PET-MAD-S 1.6 (machine-learned potential) predicts that cubic BaCdMoO₆Sr (#216) has an elastic modulus C11 of 235.2 GPa, an elastic modulus C12 of 77.99 GPa and an elastic modulus C44 of -26.41 GPa.